Simulation summary

Crystal & Symmetry & Functional & Result \\
\hline
Tl2MnCl6 & Fm-3m & r2SCAN+U+rVV10 & energy of formation -1.16 eV/atom \\
La2CuIn3 & Pmm2 & DFT-r2SCAN & plasma frequency 3.33 eV; rms Fermi velocity 4.38 ×10⁵ m/s; resistivity times mean free path 21.2 ×10⁻¹⁶ Ω m²; lowest plasma frequency 2.57 eV; highest plasma frequency 4.34 eV; resistivity times mean free path along best axis 11.7 ×10⁻¹⁶ Ω m² \\
monoclinic Zr$_2$IrP & P2$_1$/m & DFT-r2SCAN & elastic constant (C46) 1.3 GPa \\
orthorhombic Sc$_2$MnSi & Amm2 & DFT-r2SCAN & interband ε2 (0.5 eV) 23; interband ε2 (0.75 eV) 24; interband ε2 (1 eV) 26; interband ε2 (1.25 eV) 22; interband ε2 (1.5 eV) 22; interband ε2 (2 eV) 20 \\
trigonal La$_3$AsTe$_2$ & P$\bar{3}$m1 & DFT-HSE06 & theoretical band gap 0.00 eV \\
trigonal PdAuV$_2$S$_4$ & P$\bar{3}$m1 & DFT-r2SCAN & volume 16.5 Å³/atom \\
tetragonal Hf$_2$VFe$_5$B$_2$ & P4/mbm & r2SCAN+SOC & orbital moments (spins along c, Hf) -0.001 μB; orbital moments (spins along c, V) -0.003 μB; orbital moments (spins along a, Hf) -0.003 μB; orbital moments (spins along a, V) -0.002 μB \\
monoclinic Au$_6$Zn$_2$In & C2/m & DFT-r2SCAN & colour CIELAB (L*) 87; colour CIELAB (a*) 0.00; colour CIELAB (b*) 3; colour CIELAB (C*) 3 \\